Simulation summary

formula, space group, method, volume per atom [Å^3/atom]
SnC11, "P-6m2, hexagonal", GFN1-xTB (tight binding), 11